First-principles data

DFT-HSE06 gives lithium at a substitutional site in cubic diamond (C) (charge 0, spin 3/2, about C3v symmetry, nucleus: C with 4 C at 1.53 to 1.55 Å, 4.52 Å from the atom with the most spin, mean of 6 alike) an A_iso(¹³C) of 8.81 MHz, a b(¹³C) (where A∥ = a + 2b) of 1.72 MHz, an atomic spin population (Voronoi partitioning) of 0.036 electrons, a s contribution to the site's PAW-sphere spin magnetisation of 0.004 electrons and a p-projected spin magnetization within the atom's PAW sphere of 0.024 electrons. DFT-HSE06 predicts that magnesium at the silicon position adjacent to scandium at the silicon position in 4H-SiC (space group P6₃mc, #186) (4H polytype, charge 0, spin 3/2, on the hexagonal site of Si and the quasi-cubic site of Si, about Cs symmetry, nucleus: C with 3 Si at 1.88 to 1.89 Å and 1 Mg at 2.12 Å, 3.55 Å from the atom with the most spin) (remark: the ground state is unsure) has an A_iso(¹³C) of 14.4 MHz, a b(¹³C) (where A∥ = a + 2b) of 15.0 MHz, an atomic spin population (Voronoi partitioning) of 0.485 electrons, a s contribution to the site's PAW-sphere spin magnetisation of 0.015 electrons and a p-projected spin magnetization within the atom's PAW sphere of 0.265 electrons.